DFT results

Compound	Symmetry	System	Method	Remark	Result	experimental value
Al2 N3 Sc1	#186	-	AM05	-	hole mass (harmonic mean over directions) 2.019 m_e	-
Ge1 Pb3 S1 Se2 Te1	-	nanosheet, +1.5% uniaxial strain along a shortest lattice vector	DFT (PBEsol)	-	hole mass (harmonic mean over directions) 0.262 m_e	-
ordered MgS₀.₅Se₀.₅	#166	-	mBJ	-	hole mass (harmonic mean over directions) 0.512 m_e	-
Au1 Cs1	#221	-2.25% uniaxial strain along [111]	DFT-LDA	-	hole mass (harmonic mean over directions) 0.091 m_e; energy relative to the unstrained cell 2.137 meV/atom; uniaxial stress, positive in tension -0.937 GPa	-
ordered Mg₀.₇₅Zn₀.₂₅O	#12	-3.6% biaxial strain in the (001) plane	vdW-DF-C09	doubtful	hole mass (harmonic mean over directions) 1.443 m_e	-
Cl4 Hf1 N4 Ti3	#35	-	PBE+D3(BJ)	doubtful	hole mass (harmonic mean over directions) 0.363 m_e	-
ordered Ga₀.₅Al₀.₅P	#160	on the lattice of GaAlAs2	DFT (PBEsol)	-	hole mass (harmonic mean over directions) 0.207 m_e; shear modulus (Hill average) 44.57 GPa; Young's modulus (Hill average) 102.8 GPa; elastic constant C11 114.1 GPa; elastic constant C12 19.94 GPa	-
Mo4Se3S5	Cm	-3.6% biaxial strain in the (100) plane	r2SCAN+rVV10	-	hole mass (harmonic mean over directions) 1.076 m_e	-
ordered Si₀.₇₅Ge₀.₂₅O₂	#3	-	PBEsol+U	-	hole mass (harmonic mean over directions) 1.054 m_e	-
Ge1 Li2 Pb1 S4	#82	-3% biaxial strain in the (001) plane	PBE+D3(BJ)	-	hole mass (harmonic mean over directions) 1.017 m_e	-
Pb1 Te2 Zn1	#156	-	r2SCAN meta-GGA	-	hole mass (harmonic mean over directions) 0.493 m_e	-
24R-ZnS	-	+3% biaxial strain in the (11-20) plane	DFT (PBE)	-	hole mass (harmonic mean over directions) 0.403 m_e; energy relative to the unstrained cell 13.77 meV/atom; mean in-plane stress, positive in tension 3.724 GPa	unstrained ZnS (phase not stated): hole mass 0.58 m_e (300 K, zincblende and wurtzite not distinguished)
Ge1 N4 Sn2	#11	-	mBJ	doubtful	hole mass (harmonic mean over directions) 3.759 m_e	-
β-tridymite SiO₂	-	-0.8% biaxial strain in the (10-10) plane	GLLB-SC	doubtful	hole mass (harmonic mean over directions) 1.713 m_e	-
CsAlO2	Fd-3m	-	DFT (PBE)	doubtful	hole mass (harmonic mean over directions) 1.674 m_e	-
Sn2SSe	Amm2	on the lattice of Pb2SSe	rev-vdW-DF2	doubtful	hole mass (harmonic mean over directions) 0.234 m_e	-